Q: What does r²SCAN+U shifted to the HSE06 gap give for CaMnP2O7 [P-1]?
A: The refractive index in the long-wavelength limit is 1.67, the electronic dielectric constant is 2.80, the RI at 589 nm is 1.69, the birefringence Δn at long wavelengths is 0.021, the birefringence value (Δn) at λ = 589 nm is 0.021 and the Vd is 71.

Task: estimate the r2SCAN result for KCr5S8 [C2/m].
Answer: single-crystal elastic constant C44 39.6 GPa, single-crystal elastic constant C55 35.4 GPa, single-crystal elastic constant C66 40.8 GPa, single-crystal elastic constant C15 4.8 GPa, single-crystal elastic constant C25 7.5 GPa and single-crystal elastic constant C35 15.4 GPa

Task: estimate the r²SCAN+rVV10 result for RbPb2BiCl8 [P2/m].
Answer: enthalpy of formation -1.5 eV atom⁻¹

Q: What does r2SCAN give for ScCoGe [P-62m]?
A: The unscreened free-carrier plasma energy ħω_p is 2.45 eV, the energy of the lowest plasmon mode is 17.06 eV, the solar absorptance of an opaque sample is 50 %, the daylight transmittance of a 10 nm film is 24 % and the average interband dielectric loss factor ε″ over the 800–2500 nm band is 21.

Q: What does r2SCAN give for ZrIrSn [F-43m]?
A: The volume-normalized absorption cross section of a small nanosphere in water (400–700 nm) is 5.4 μm²/μm³ and the volume-normalized absorption cross section of a small nanosphere in water (700–1350 nm) is 9.0 μm²/μm³.

Q: What does r²SCAN+rVV10 give for V2TeSe3 [P-6m2]?
A: The main component Vzz of the EFG tensor at Te is -19.9 ×10²¹ V/m² and the Te quadrupolar asymmetry parameter ηQ is 0.00.

Task: estimate the r²SCAN+rVV10 result for K3MnPu2S6 [C2/m].
Answer: calculated band gap 0.0 eV

Task: estimate the r2SCAN result for Ti3RhPdIn3 [P-6].
Answer: mean Bader charge on titanium atoms 1.34 e, mean Bader charge on rhodium atoms -1.65 e, mean Bader charge on palladium atoms -1.36 e and mean Bader charge on indium atoms -0.34 e